Simulation summary

When neutral v_Pt (next to 4 Al and 8 Pt) in AlMgPt6 in P4/mmm (supercell of 32 atoms) is calculated with rev-vdW-DF2, the density of states within about 0.4 eV of the Fermi energy is 0.695 states/eV per atom.
We ran PBEsol on neutral v_Zn in AlZn in P4/nmm (supercell of 32 atoms) (remark: doubtful) and found that its density of states within about 0.4 eV of the Fermi energy is 0.358 states/eV per atom.
We ran v2-sregTM on ZnCdSn6Te8 in I4/mmm and found that its density of states within about 0.4 eV of the Fermi energy is 0.196 states/eV per atom.
We ran r2SCAN+SOC on Bi8Pd3Pt in R-3 and found that its density of states within about 0.4 eV of the Fermi energy is 0.444 states/eV per atom.
When Au substituting for Pd in Pt9Pd2Sb in P4/mmm (1 in 8) is calculated with r2SCAN+rVV10+SOC, the density of states within about 0.4 eV of the Fermi energy is 1.041 states/eV per atom.
When Ag_Pd (site 2 of 3) in As3Ba2BiPd4 in C222 (on 1 of 12 sublattice sites) is calculated with PBEsol, the density of states within about 0.4 eV of the Fermi energy is 0.504 states/eV per atom.
When Cd_Zn in ordered Mg0.6Zn0.4 in C2/m (on 1 of 12 sublattice sites) is calculated with vdW-DF-cx, the density of states within about 0.4 eV of the Fermi energy is 0.310 states/eV per atom.
When Pb_Sn in NiPd9Sn2 in P4/mmm (on 1 of 4 sublattice sites) is calculated with HSE06, the density of states within about 0.4 eV of the Fermi energy is 0.352 states/eV per atom and the spin polarisation near the Fermi level is -16.40 %.
We ran HSE12 on neutral O_i in BiCu6O8 in Fm-3m (supercell of 30 atoms) and found that its density of states within about 0.4 eV of the Fermi energy is 0.355 states/eV per atom.
We ran SOGGA on a neutral Cu vacancy (next to 5 Cu, 4 Ga and 2 Sc) in Sc3Cu6Ga5 in C2/m (28-atom cell) and found that its density of states within about 0.4 eV of the Fermi energy is 0.518 states/eV per atom.
When neutral v_C in CNTi6 in P-31c (supercell of 48 atoms) is calculated with HSEsol (remark: doubtful: the average over energy may be far from the value at the Fermi level itself, and can even change the other way), the density of states within about 0.4 eV of the Fermi energy is 0.524 states/eV per atom.
When a neutral Sr vacancy in SrMg9Y2 in R-3m (48-atom cell) is calculated with r2SCAN+SOC, the density of states within about 0.4 eV of the Fermi energy is 0.773 states/eV per atom.
When LaAuGa2Al4 in P4/mmm is calculated with LDA, the density of states within about 0.4 eV of the Fermi energy is 0.264 states/eV per atom.
We ran HSE06 on neutral v_Ga (4-fold site) in Au4Ba2Ga3Sn in P-4m2 (supercell of 30 atoms) and found that its density of states within about 0.4 eV of the Fermi energy is 0.396 states/eV per atom.
We ran HSE06 on neutral Co_Ga (9-fold site) in Co2Ga4Zr3 in P-6 (supercell of 27 atoms) and found that its density of states within about 0.4 eV of the Fermi energy is 0.501 states/eV per atom.
When neutral v_Ti (site 7 of 9) in Si3Ti13 in Pmm2 (supercell of 32 atoms) is calculated with PBEsol, the density of states within about 0.4 eV of the Fermi energy is 1.140 states/eV per atom.
We ran r2SCAN+rVV10 on neutral v_Te (site 2 of 3) in Ge5Te6 in C2/m (supercell of 33 atoms) and found that its density of states within about 0.4 eV of the Fermi energy is 0.311 states/eV per atom.
When In_Ge in CaCo2GeSi in I4mm (20% In-doped) is calculated with r2SCAN+rVV10, the density of states within about 0.4 eV of the Fermi energy is 0.447 states/eV per atom.
We ran r²SCAN on Re_Ag in Ag (on 1 of 27 sublattice sites) (remark: doubtful) and found that its density of states within about 0.4 eV of the Fermi energy is 0.320 states/eV per atom, its total spin moment ms of the cell is 2.469 μB and its largest on-site spin moment is 2.175 μB.
We ran HSE06 on P2Pd3PtTe6 in P-3m1 and found that its density of states within about 0.4 eV of the Fermi energy is 0.304 states/eV per atom.
When CoPd7Pt in Imm2 is calculated with r²SCAN, the density of states within about 0.4 eV of the Fermi energy is 1.005 states/eV per atom, the spin polarisation near the Fermi level is -30.32 % and the largest on-site spin moment is 2.322 μB.
When a neutral Pt vacancy in Y4PtSe2S in P2/m (32-atom cell) is calculated with r2SCAN+SOC, the density of states within about 0.4 eV of the Fermi energy is 0.525 states/eV per atom.
When neutral Al_Cu (next to 4 Al, 6 Cu and 2 Ti) in AlCu2Ti in P2/m (supercell of 36 atoms) is calculated with LDA, the density of states within about 0.4 eV of the Fermi energy is 0.812 states/eV per atom.
When P substituting for Se (next to 3 Pd) in a sheet of PdSnSe3 (1 in 12) is calculated with r2SCAN+D3(BJ) (remark: doubtful: the average over energy may be far from the value at the Fermi level itself, and can even change the other way), the density of states within about 0.4 eV of the Fermi energy is 0.336 states/eV per atom.